{"compound": "BaCa7Sn4Se16", "space_group": "C2/m", "method": "HSEsol", "theoretical band gap Eg [eV]": 1.14}